{"compound": "hydroxylated (-111) face of monoclinic-phase HfO2 bearing 2.3 terminal and 2.3 bridging OH groups per square nanometer", "system": "surface O atom (bonded to 2 Hf, and to Ru of the adsorbate; 0.7 Å below the adsorbate-free surface's top heavy atom) beside the adsorbed product of the step O-H* + Ru(EtCp)2 → O-Ru(EtCp)* + EtCpH, adsorbed at an areal density of 0.76/nm²", "method": "r²SCAN+rVV10", "remark": "the product may have lower forms", "shortest bond length O-Hf [Å]": 2.04, "longest bond length O-Hf [Å]": 2.06, "bond length O-Ru (to the adsorbate) [Å]": 2.10}